{"formula": "PbMg₅S₂Se₄", "sg": "Cm", "xc": "PET-OMat-S+D3(BJ) (machine-learned potential)", "formation energy from the elements [eV atom⁻¹]": -1.13}
{"formula": "TiSnS₂Se₂", "sg": "P2/m", "xc": "PBE+D3(BJ)", "formation energy from the elements [eV atom⁻¹]": -0.78}
{"formula": "YNbO4", "sg": "P21/c", "xc": "PBEsol", "formation energy from the elements [eV atom⁻¹]": -3.20}
{"formula": "SnPtSe3S", "case": "sheet", "xc": "PET-OMAD-S (machine-learned potential)", "formation energy from the elements [eV atom⁻¹]": -0.39}
{"formula": "PtNiCu₂", "sg": "Cm", "xc": "r2SCAN", "remark": "doubtful: it includes the strain energy of another functional's geometry", "formation energy from the elements [eV atom⁻¹]": -0.05}
{"formula": "3C-silicon carbide", "xc": "r2SCAN", "remark": "doubtful: it includes the strain energy of another functional's geometry", "formation energy from the elements [eV atom⁻¹]": -0.36, "observed": "formation enthalpy = -66.9 kJ/mol (cubic, 298 K)"}
{"formula": "Hf3ZrSe7Te", "sg": "Cm", "case": "sheet, 1 layer", "xc": "MACE-MPA-0 (machine-learned potential)", "remark": "doubtful: it includes the strain energy of another functional's geometry", "formation energy from the elements [eV atom⁻¹]": -1.29}
{"formula": "CoNiAg2Cu4", "sg": "P4/nmm", "xc": "PET-OMat-S (machine-learned potential)", "formation energy from the elements [eV atom⁻¹]": 0.20}